Computed values

BaPd8O16 (Pc); r2SCAN meta-GGA; density of states at the Fermi level 0.32 per eV per atom